DFT results

DFT-r2SCAN predicts that a neutral Li interstitial in SrCaSiO4 (P21/m) (28-atom cell, from the pure elements) has a formation enthalpy of 1.57 eV.

DFT (LDA) predicts that Pu2Rh2In (P4/mbm) (remark: doubtful: it includes the strain energy of another functional's geometry) has a formation energy from the elements of -0.53 eV atom⁻¹.

DFT-r2SCAN gives Rh3GeBi2(100) surface (Cmc21, orthorhombic) (t_film = 11.6 Å) a WF of 4.34 eV.

DFT-PBEsol gives Ni_Mo in MoP2 (Cmc21, orthorhombic) (sublattice concentration 1/12) a DOS near EF (about ±0.4 eV) of 0.228 states/eV per atom.